Task: estimate the r²SCANh result for Sr7RhRu8F48 (P1, No. 1).
Answer: density 4.76 g/cc and energy relative to competing phases 18 meV atom⁻¹

Q: What does DFT (r2SCAN) give for Zr5Se4 (I4/m, No. 87)?
A: The density is 6.41 g/cc, the energy relative to competing phases is 107 meV atom⁻¹, the cohesion energy is 5.57 eV atom⁻¹ and the DOS at the Fermi level is 0.64 per eV per atom.